DFT results

r2SCAN predicts that a nearest-neighbor Al_Hf–Al_Hf pair in m-HfO2 (M_tot = 1 μ_B at q = -1, M_tot = 0 μ_B at q = -2, metastable state at q = -2) (remark: one charge is never the lowest (negative U); such energies were too low in their lab check) has a vertical emission energy for radiative capture of an electron by the defect in charge state -1 of 2.36 eV.
HISS predicts that a nearest-neighbor Si_C–F_i pair in 4H-SiC (at the h site of C, total magnetic moment 1 μ_B for q = 0 and 0 μ_B for q = -1) (remark: one charge is never the lowest (negative U); such values missed their lab check) has a vertical emission energy for radiative capture of an electron by the defect in charge state 0 of 1.47 eV, a vertical optical ionization energy, electron to the conduction band, initial charge state -1 of 2.92 eV, a classical (Franck-Condon) emission energy for radiative hole capture at charge -1 of 0.76 eV and a vertical valence-band-to-defect transition energy, initial charge 0 of 2.21 eV.
HISS predicts that the point defect Cr_Sn in rutile SnO2 (N↑ − N↓ equivalent to 1 μB at q = +1 and 2 μB at q = 0) (remark: the spin is unsure; such values missed their lab check) has a vertical emission energy for radiative capture of an electron by the defect in charge state +1 of 2.48 eV and a vertical valence-band-to-defect transition energy, initial charge +1 of 1.57 eV.
HSE06 predicts that a nearest-neighbor Sn_Ga–Va_Ga pair in monoclinic InGaZnO4 in #10 (cation-ordered structure, total magnetic moment 2 μB for q = 0 and 1 μB for q = -1) (remark: one charge is never the lowest (negative U); the spin is unsure; such energies were too low in their lab check) has a vertical emission energy for radiative capture of an electron by the defect in charge state 0 of 0.81 eV, a vertical optical ionization energy, electron to the conduction band, initial charge state -1 of 2.74 eV, a classical (Franck-Condon) emission energy for radiative hole capture at charge -1 of 0.28 eV and a vertical valence-band-to-defect transition energy, initial charge 0 of 2.21 eV.
r2SCAN predicts that Ti on Al's site next to interstitial H in wurtzite AlN in P63mc (net spin 0 μB at charge 0 and 1 μB at charge -1) (remark: such energies were too low in their lab check) has a vertical emission energy for radiative capture of an electron by the defect in charge state 0 of 0.38 eV, a vertical optical ionization energy, electron to the conduction band, initial charge state -1 of 1.81 eV, a classical (Franck-Condon) emission energy for radiative hole capture at charge -1 of 3.10 eV and a vertical valence-band-to-defect transition energy, initial charge 0 of 4.53 eV.
HISS predicts that N on O's site in HfZrO4 in Pc (on the O site with 2 Hf + 2 Zr neighbours at a mean 2.19 Å, net spin 1 μB at charge 0 and 0 μB at charge -1, in a metastable form at charge 0) (remark: one charge is never the lowest (negative U); such values missed their lab check) has a vertical emission energy for radiative capture of an electron by the defect in charge state 0 of 2.96 eV and a vertical optical ionization energy, electron to the conduction band, initial charge state -1 of 5.63 eV.
HISS gives a vacancy of Ti in rutile TiO2 in P42/mnm (net spin 1 μB at charge -1 and 0 μB at charge -2, in a metastable form at charge -2) (remark: one charge is never the lowest (negative U); depends on the cell's size; the host also self-traps holes; such values missed their lab check) a classical (Franck-Condon) emission energy for radiative hole capture at charge -2 of 0.46 eV and a vertical valence-band-to-defect transition energy, initial charge -1 of 3.98 eV.
HISS predicts that Os on Ga's site in zinc-blende GaP in F-43m (net spin 2 μB at charge -1 and 3 μB at charge -2) (remark: the spin is unsure; such values missed their lab check) has a vertical emission energy for radiative capture of an electron by the defect in charge state -1 of 0.18 eV, a vertical optical ionization energy, electron to the conduction band, initial charge state -2 of 0.52 eV, a classical (Franck-Condon) emission energy for radiative hole capture at charge -2 of 2.02 eV and a vertical valence-band-to-defect transition energy, initial charge -1 of 2.36 eV.
HISS predicts that the point defect Ta_i in beta-Si3N4 in #176 (N↑ − N↓ equivalent to 2 μB at q = +3 and 3 μB at q = +2) (remark: such values missed their lab check) has a vertical emission energy for radiative capture of an electron by the defect in charge state +3 of 4.99 eV, a vertical optical ionization energy, electron to the conduction band, initial charge state +2 of 5.98 eV, a classical (Franck-Condon) emission energy for radiative hole capture at charge +2 of 0.64 eV and a vertical valence-band-to-defect transition energy, initial charge +3 of 1.64 eV.
HSE06 gives the point defect F_i in bixbyite In2O3 (N↑ − N↓ equivalent to 2 μB at q = +1 and 1 μB at q = 0) (remark: the same atoms are lower as another defect; such energies were too low in their lab check) a vertical emission energy for radiative capture of an electron by the defect in charge state +1 of 1.37 eV.
HSE06 gives the point defect Fe_Y in cubic Y2O3 (Y site, CN = 6 (O), d_avg = 2.28 Å, M = 4 μB (q = -1), 3 μB (q = -2), metastable at q = -1) (remark: the host also self-traps holes; such energies were too low in their lab check) a classical (Franck-Condon) emission energy for radiative hole capture at charge -2 of 3.85 eV.
DD-r²SCAN gives Tc on Zr's site in monoclinic ZrO2 in P21/c (net spin 2 μB at charge -3 and 1 μB at charge -4, in a metastable form at charge -3) (remark: one charge is never the lowest (negative U); the host also self-traps holes; such values missed their lab check) a classical (Franck-Condon) emission energy for radiative hole capture at charge -4 of 3.81 eV.